1. YGe3(010)/TaNi3(010) interface: r2SCAN+rVV10 work of separation 4.48 J/m², closest atomic contact across the interface 2.21 Å, V_CPD 0.167 eV
2. Bi2OS2(001)/Ba2SnO4(001) interface, lattice match 2: r2SCAN+rVV10 work of separation 0.391 J/m², closest atomic contact across the interface 3.11 Å, interfacial dipole 0.689 eV
3. R-3m PtTe(0001) on P213 RhSi(100): r2SCAN+rVV10 work of separation 1.15 J/m², closest atomic contact across the interface 2.58 Å, V_CPD 0.109 eV
4. rhombohedral Al2O3(0001)/CaMg2Bi2(0001) interface: r2SCAN+rVV10 work of separation 2.18 J/m², closest atomic contact across the interface 2.22 Å, interfacial dipole -1.06 eV
5. LaB6(111)/Au(111) interface: r2SCAN+rVV10 work of separation 1.92 J/m², closest atomic contact across the interface 2.37 Å, V_CPD -1.24 eV
6. ZnGa2O4(111)/SrZnO2(001) interface: r2SCAN+rVV10 work of separation 2.00 J/m², closest atomic contact across the interface 1.82 Å, interfacial dipole -0.0402 eV
7. BP(110)/AlGaAs2(112) [zincblende (110)] interface: r2SCAN+rVV10 work of separation 1.59 J/m², closest atomic contact across the interface 2.06 Å, interfacial dipole 0.908 eV
8. HoMg(110)/TbMg(110) interface: r2SCAN+rVV10 work of separation 2.27 J/m², closest atomic contact across the interface 3.27 Å, V_CPD 0.0597 eV